Simulation summary

Formula  Symmetry  Functional  Remark  net spin moment [μB/atom]
BiFe2SbO8  Imm2  r2SCAN+U  -  0.00
Mg10Mn9FeGe10O40  R-3m  r2SCAN+U  the magnetic order is undecided  0.00